Calculated properties

| Crystal | System | Theory | Remark | Result |
|---|---|---|---|---|
| free-standing (111) slab of polar orthorhombic (Pca21) ZrO₂ with 2 cation layers | polar along c, each face carrying 4 H₂O per 46 Å² cell, with 1 H⁺ fewer on the positive face and 1 more on the negative face | HSE06 on r2SCAN+rVV10 geometries | this method missed its lab check; some molecules are loosely bound and turn easily; sensitive to the arrangement of H; the k-mesh can miss a band edge | ionisation energy (from the bulk band edge, polarization's positive face) 6.94 eV; ionisation energy (from the bulk band edge, polarization's negative face) 6.26 eV |
| (100)-cut slab of B1-AlN (Fm-3m) with 9 cationic layers and vacuum on both sides | clean slab | r2SCAN+rVV10 | not checked against measurements; the k-mesh can miss a band edge | ionisation energy (mean of both faces) 4.91 eV; electron affinity (mean of both faces) 1.11 eV; calculated band gap (counting any surface states) 3.79 eV |
| free-standing (101) slab of polar orthorhombic (Pca21) HfO₂ with 8 cation layers | c as the polar axis, uptake of 1 NH₃ per surface in a 36 Å² cell | one-shot HSE06 on r2SCAN+rVV10 orbitals and geometries | not checked against measurements; it may have no barrier to the lower form; sensitive to the arrangement of H; only metastable; the k-mesh can miss a band edge | ionisation energy (polarization's positive face) 4.28 eV; ionisation energy (polarization's negative face) 6.52 eV; electron affinity (polarization's positive face) 0.97 eV; electron affinity (polarization's negative face) 3.21 eV; calculated band gap (counting any surface states) 3.31 eV |
| free-standing rutile (P42/mnm) SnO₂(100) slab with 6 cation layers | 2×1 lateral supercell (A = 30 Å²), top and bottom surfaces each carrying 2 HCl | one-shot HSE06 on r2SCAN+rVV10 orbitals and geometries | this method missed its lab check; sensitive to the arrangement of H; the k-mesh can miss a band edge | ionisation energy (from the bulk band edge, mean of both faces) 9.21 eV |
| a free-standing (110) film of 8 cation layers cut from polar orthorhombic (Pca21) Hf0.5Zr0.5O2 | polar axis c, Hf and Zr in alternate planes, with 3 NH3 taken up on each face per 37 Å² cell | one-shot HSE06 on r2SCAN+rVV10 orbitals and geometries | this method missed its lab check; some molecules are loosely bound and turn easily; sensitive to the arrangement of H; the k-mesh can miss a band edge | ionisation energy (from the bulk band edge, mean of both faces) 6.18 eV |
| free-standing (001) slab of polar orthorhombic (Pca21) HfO₂ with 6 cation layers | P along [001], 1×2 supercell, 2 each of OH⁻ on the (+) polar surface and H⁺ on the (−) polar surface, Hf-site doping with 2 Dy plus 1 O vacancy per 52 Å² supercell, Dy in cation layer 1 counted from the (+) surface | r2SCAN+rVV10 | not checked against measurements; includes a lasting rearrangement of the host; sensitive to the arrangement of H; the k-mesh can miss a band edge; 4f levels left out | ionisation energy (polarization's positive face) 6.60 eV; ionisation energy (polarization's negative face) 5.44 eV; electron affinity (polarization's positive face) 2.82 eV; electron affinity (polarization's negative face) 1.65 eV; calculated band gap (counting any surface states) 3.78 eV |
| slab model of the tetragonal HfO₂ (101) surface (P42/nmc, free-standing, 6 cation layers) | indices based on a 3.6 × 3.6 × 5.2 Å unit cell, no adsorbates, 2 Y_Hf + 1 V_O per 45 Å² cell, dopants at the slab center | r2SCAN+rVV10 | not checked against measurements; the doped film is only metastable; the k-mesh can miss a band edge | ionisation energy (face with the higher vacuum level) 7.16 eV; ionisation energy (face with the lower vacuum level) 6.75 eV; electron affinity (face with the higher vacuum level) 2.77 eV; electron affinity (face with the lower vacuum level) 2.35 eV; calculated band gap (counting any surface states) 4.39 eV |
| a free-standing (001) film of 5 cation layers cut from α-PbO2-type (Pbcn) TiO2 | indexed on a 4.5 × 5.5 × 4.9 Å cell, bare | HSE06 on r2SCAN+rVV10 geometries | not checked against measurements; the k-mesh can miss a band edge | ionisation energy (mean of both faces) 7.92 eV; electron affinity (mean of both faces) 3.89 eV; calculated band gap (counting any surface states) 4.03 eV |
| unsupported 6-cation-layer HfO₂ (1̄11) slab cleaved from the monoclinic P21/c phase | bare, doped with 1 Nb for Hf and 1 N for O per 44 Å² cell, dopants in the second cation layer | one-shot HSE06 on r2SCAN+rVV10 orbitals and geometries | not checked against measurements; the k-mesh can miss a band edge | ionisation energy (face near the dopants) 7.62 eV; ionisation energy (far face) 7.47 eV; electron affinity (face near the dopants) 3.06 eV; electron affinity (far face) 2.91 eV; calculated band gap (counting any surface states) 4.56 eV |
| slab model of the tetragonal HfO₂ (101) surface (P42/nmc, free-standing, 6 cation layers) | indexed on a 3.6 × 3.6 × 5.2 Å cell, bare, doped with 1 Ti for Hf per 45 Å² cell, dopants in the second cation layer | r2SCAN+rVV10 | not checked against measurements; the doped film is only metastable; the k-mesh can miss a band edge | ionisation energy (face near the dopants) 7.15 eV; ionisation energy (far face) 7.14 eV; electron affinity (face near the dopants) 3.81 eV; electron affinity (far face) 3.81 eV; calculated band gap (counting any surface states) 3.34 eV |
| slab model of the tetragonal Hf₀.₅Zr₀.₅O₂ (101) surface (P42/nmc, free-standing, 6 cation layers) | indexed on a 3.6 × 3.6 × 5.2 Å cell, Hf and Zr in alternate planes, bare, doped with 2 Gd for Hf and 1 O vacancy per 45 Å² cell, dopants in the second cation layer | r2SCAN+rVV10 | not checked against measurements; the k-mesh can miss a band edge; 4f levels left out | ionisation energy (face near the dopants) 5.96 eV; ionisation energy (far face) 7.14 eV; electron affinity (face near the dopants) 2.01 eV; electron affinity (far face) 3.19 eV; calculated band gap (counting any surface states) 3.96 eV |
| free-standing wz-ZnO(0001) (bulk space group P6_3mc, thickness of 2 cation layers) | 2×2 slab, F⁻ on the positive side and H⁺ on the negative side, each at a coverage of 2 per 36 Å² | r2SCAN+rVV10 | not checked against measurements; sensitive to the arrangement of H; the k-mesh can miss a band edge | ionisation energy (polarization's positive face) 6.74 eV; ionisation energy (polarization's negative face) 5.10 eV; electron affinity (polarization's positive face) 4.73 eV; electron affinity (polarization's negative face) 3.08 eV; calculated band gap (counting any surface states) 2.02 eV |
| free-standing (001) slab of polar orthorhombic (Pca21) HfO₂ with 6 cation layers | polar axis ∥ c, per 1×2 cell (52 Å²): 2 adsorbed OH⁻ (+P face), 2 adsorbed H⁺ (−P face), 1 Si_Hf (outermost cation layer, −P face) | one-shot HSE06 on r2SCAN+rVV10 orbitals and geometries | not checked against measurements; includes a lasting rearrangement of the host; sensitive to the arrangement of H; the k-mesh can miss a band edge | ionisation energy (polarization's positive face) 7.59 eV; ionisation energy (polarization's negative face) 8.00 eV; electron affinity (polarization's positive face) 1.99 eV; electron affinity (polarization's negative face) 2.39 eV; calculated band gap (counting any surface states) 5.60 eV |